transition-state theory on rev-vdW-DF2//r²SCAN+rVV10 (no better than guessing on published processes) run on clean Ru(0001) vs. amorphous SiO2 with 4.1 OH/nm², initial uptake of (1,3-cyclohexadiene)(p-cymene)ruthenium after the inhibitor (dimethylamino)trimethylsilane (100 Pa; a full layer wherever it stays), precursor partial pressure 10 Pa (remark: this method missed its lab check on sticking probabilities; first steps on ideal surfaces, not a film's selectivity; one patch of a glass that a learned potential made; the limits are for a further step that takes 1 s or no time; the slab has a lower form; this approach missed its lab check on selectivity; uptake on Ru(0001) is rough; uptake on SiO2 is rough) finished: lower limit of log10 of the uptake rate on Ru(0001) over that on SiO2 (150 °C) = 20.4, lower limit of log10 of the uptake rate on Ru(0001) over that on SiO2 (250 °C) = 16.5, upper limit of log10 of the uptake rate on Ru(0001) over that on SiO2 (150 °C) = 23.7, upper limit of log10 of the uptake rate on Ru(0001) over that on SiO2 (250 °C) = 21.7